Computed values

At the PET-MAD-S 1.6 (machine-learned potential) level, ordered TiS1.5Se0.5 (space group P3m1, No. 156) (remark: doubtful: it includes the strain energy of another functional's geometry) shows a heat of formation of -1.47 eV atom⁻¹.

According to rev-vdW-DF2, Hf2MoS3Te3 (space group Cm, No. 8) has a heat of formation of -0.94 eV atom⁻¹.

At the PBE+D3(BJ) level, NbPtSe4 (space group C2/m, No. 12) shows a heat of formation of -0.45 eV atom⁻¹.

At the PET-OMat-S (machine-learned potential) level, SnPbGe2 (space group P-4m2) shows a heat of formation of 0.15 eV atom⁻¹.

According to SevenNet-l3i5 (machine-learned potential), Sr2HfPbO6 (space group P4/m) has a heat of formation of -2.53 eV atom⁻¹.

According to PBE+U, NaMoV5O15 (space group Cm, No. 8) has a heat of formation of -2.29 eV atom⁻¹.

At the PET-OMat-S (machine-learned potential) level, FeNiBr4 (space group C2/m, No. 12) (remark: doubtful: it includes the strain energy of another functional's geometry) shows a heat of formation of -0.53 eV atom⁻¹.

According to GGA-PBEsol, CoNi (space group R-3m, No. 166) has a heat of formation of 0.01 eV atom⁻¹.